First-principles data

aluminum monoxycarbide (Pna21) was studied in r2SCAN (remark: signs depend on the cell's orientation), where its Pockels coefficient (r13) equals -0.46 pm/V and its Pockels coefficient (r51) equals -0.42 pm/V.
Within r2SCAN with HSE06 band edges, N on the B site (N_B) in BCa3N3 (P4/mmm) (remark: further charges may be stable) is found to have a transition level below conduction band (0/-1) of 0.20 eV.
Within r2SCAN shifted to the HSE06 gap, F2N4NbSr5 (Amm2) is found to have a refractive index at 589 nm (along a) of 1.58, a refractive index at 589 nm (along b) of 2.08 and a refractive index at 589 nm (along c) of 2.24.
Within r2SCAN with HSE06's shift, amorphous As–Sb–Se–S (11 at.% As, 17 at.% Sb, 61 at.% Se and 11 at.% S) is found to have a calculated Tauc gap of 1.590 eV and a refractive index at 1550 nm of 2.807.